{"formula": "GaAlS3", "sg": "P21/m", "xc": "r2SCAN+rVV10", "Al quadrupolar coupling constant C_Q (absolute value) [MHz]": 8.73, "highest-frequency Al NQR line [MHz]": 2.60}
{"formula": "BaCo2Al9", "sg": "P6/mmm", "xc": "r2SCAN", "Co quadrupolar coupling constant C_Q (absolute value) [MHz]": 28.1, "highest-frequency Co NQR line [MHz]": 6.02}
{"formula": "Li3MnAsO6", "sg": "C2", "xc": "r2SCAN+U", "As quadrupolar coupling constant C_Q (absolute value) [MHz]": 17.9, "highest-frequency As NQR line [MHz]": 8.97}
{"formula": "TaCrB3", "sg": "Cmcm", "xc": "r2SCAN", "Cr quadrupolar coupling constant C_Q (absolute value) [MHz]": 8.58, "highest-frequency Cr NQR line [MHz]": 4.83}
{"formula": "SbAs3", "sg": "R-3m", "xc": "r2SCAN+rVV10", "As quadrupolar coupling constant C_Q (absolute value) [MHz]": 48.2, "highest-frequency As NQR line [MHz]": 26.6}
{"formula": "Ca8Cu2Al", "sg": "C2/m", "xc": "r2SCAN", "Al quadrupolar coupling constant C_Q (absolute value) [MHz]": 1.01, "highest-frequency Al NQR line [MHz]": 0.301}
{"formula": "Ca2Pd2Hg", "sg": "Immm", "xc": "r2SCAN", "Pd quadrupolar coupling constant C_Q (absolute value) [MHz]": 184, "highest-frequency Pd NQR line [MHz]": 51.7}
{"formula": "Ca2MgPt3Ge4", "sg": "P-4m2", "xc": "r2SCAN", "Mg quadrupolar coupling constant C_Q (absolute value) [MHz]": 0.534, "highest-frequency Mg NQR line [MHz]": 0.160}
{"formula": "Zr2InSb3", "sg": "P-4m2", "xc": "r2SCAN", "In quadrupolar coupling constant C_Q (absolute value) [MHz]": 296, "highest-frequency In NQR line [MHz]": 49.3}
{"formula": "Sc3InO", "sg": "Cmcm", "xc": "r2SCAN", "O quadrupolar coupling constant C_Q (absolute value) [MHz]": 0.524, "highest-frequency O NQR line [MHz]": 0.143}
{"formula": "Zr2RuAg", "sg": "P4/mmm", "xc": "r2SCAN", "Ru quadrupolar coupling constant C_Q (absolute value) [MHz]": 6.80, "highest-frequency Ru NQR line [MHz]": 2.04, "EFG tensor eigenvalue V_zz for Ag [×10²¹ V/m²]": 2.02, "EFG asymmetry (Ag)": 0.00}
{"formula": "CaCo2SiB", "sg": "I4mm", "xc": "r2SCAN", "B quadrupolar coupling constant C_Q (absolute value) [MHz]": 1.44, "highest-frequency B NQR line [MHz]": 0.722}
{"formula": "La2Pt6Ge", "sg": "C2/m", "xc": "r2SCAN", "Ge quadrupolar coupling constant C_Q (absolute value) [MHz]": 30.1, "highest-frequency Ge NQR line [MHz]": 5.00}
{"formula": "Ti2Ta8Ru", "sg": "C2/m", "xc": "r2SCAN", "Ru quadrupolar coupling constant C_Q (absolute value) [MHz]": 11.3, "highest-frequency Ru NQR line [MHz]": 3.17}
{"formula": "Ba2Bi2O5", "sg": "P21/c", "xc": "r2SCAN", "Bi quadrupolar coupling constant C_Q (absolute value) [MHz]": 654, "highest-frequency Bi NQR line [MHz]": 106}
{"formula": "SrAu5Ga", "sg": "I-4m2", "xc": "r2SCAN", "Ga quadrupolar coupling constant C_Q (absolute value) [MHz]": 16.9, "highest-frequency Ga NQR line [MHz]": 8.47}
{"formula": "Ba2Cu2ZrSe5", "sg": "C2/m", "xc": "r2SCAN+rVV10", "Cu quadrupolar coupling constant C_Q (absolute value) [MHz]": 8.43, "highest-frequency Cu NQR line [MHz]": 4.22, "EFG tensor eigenvalue V_zz for Zr [×10²¹ V/m²]": -7.37, "EFG asymmetry (Zr)": 0.36, "Zr quadrupolar coupling constant C_Q (absolute value) [MHz]": 31.4, "highest-frequency Zr NQR line [MHz]": 9.18}
{"formula": "MgNi4Zn8", "sg": "I4/mmm", "xc": "r2SCAN", "Ni quadrupolar coupling constant C_Q (absolute value) [MHz]": 12.2, "highest-frequency Ni NQR line [MHz]": 6.17}
{"formula": "C9H10ClNO2", "sg": "P-1", "xc": "r2SCAN+rVV10", "Cl quadrupolar coupling constant C_Q (absolute value) [MHz]": 3.50, "highest-frequency Cl NQR line [MHz]": 1.81}
{"formula": "Li4GeTcO6", "sg": "C2", "xc": "r2SCAN", "Tc quadrupolar coupling constant C_Q (absolute value) [MHz]": 10.1, "highest-frequency Tc NQR line [MHz]": 1.69}
{"formula": "K2UMoO6", "sg": "I4/mmm", "xc": "r2SCAN+U", "Mo quadrupolar coupling constant C_Q (absolute value) [MHz]": 3.81, "highest-frequency Mo NQR line [MHz]": 1.14}
{"formula": "CrNiB", "sg": "C2/m", "xc": "r2SCAN", "Ni quadrupolar coupling constant C_Q (absolute value) [MHz]": 6.54, "highest-frequency Ni NQR line [MHz]": 3.32, "EFG tensor eigenvalue V_zz for B [×10²¹ V/m²]": 0.17, "EFG asymmetry (B)": 0.83, "B quadrupolar coupling constant C_Q (absolute value) [MHz]": 0.163, "highest-frequency B NQR line [MHz]": 0.090}
{"formula": "Ruddlesden–Popper Li2La2Ti3O10", "xc": "r2SCAN", "La quadrupolar coupling constant C_Q (absolute value) [MHz]": 8.76, "highest-frequency La NQR line [MHz]": 1.88}
{"formula": "LiCo(CO3)2", "sg": "R-3", "xc": "r2SCAN+U", "Co quadrupolar coupling constant C_Q (absolute value) [MHz]": 1.48, "highest-frequency Co NQR line [MHz]": 0.318, "EFG tensor eigenvalue V_zz for C [×10²¹ V/m²]": 2.90, "EFG asymmetry (C)": 0.00, "EFG tensor eigenvalue V_zz for O [×10²¹ V/m²]": 12.5, "EFG asymmetry (O)": 0.89}